Calculations on TlYbBr3 (Pm-3m) with MACE-MPA-0 (machine-learned potential) yield an E_f of -1.71 eV atom⁻¹. With RPA@r2SCAN, we obtain for Hf3VN (Pm-3m) an E_f of -0.63 eV atom⁻¹. Calculations on ScSi (Pnma) with r2SCAN-L yield an E_f of -0.80 eV atom⁻¹. Calculations on argyrodite Li6PO5Cl with PBEsol yield an E_f of -2.25 eV atom⁻¹. Calculations on NbCo2Ag (Pm-3m) with LDA (remark: doubtful: it includes the strain energy of another functional's geometry) yield an E_f of 0.08 eV atom⁻¹. Calculations on Mo4Ru6CoNi (Cm) (+1.5% uniaxial strain along [001]) with HISS yield a theoretical bandgap energy of 0.00 eV. With r2SCAN, we obtain for TaNiGa (Cmcm) (under biaxial strain of -3% in the (010) plane) a V/N of 13.9 A^3/atom. Calculations on FeRuGa (P2_1/m) with r2SCAN yield a density of states N(E) averaged over approximately E_F ± 0.4 eV of 0.748 states/eV per atom, a spin polarisation of the electronic states near the Fermi level of -6.52 % and a largest on-site spin moment of 2.714 μ_B. Calculations on ordered Mn8Sn0.5Ge0.5 (C2/m) (+1.2% strain applied along the [010] axis) with HSE06 yield a V/N of 11.0 A^3/atom. With r2SCAN, we obtain for FeCo4In5 (P4/mmm) a net magnetization of 0.58 μB/atom. With PET-OMat-S (machine-learned potential), we obtain for Ba2TaPt4Si3 (P-4m2) a V/N of 20.5 A^3/atom. Calculations on BaNiO2 (P3_121) (magnetic ordering: UUD) with PBEsol+U yield a largest on-site spin moment of 1.678 μ_B.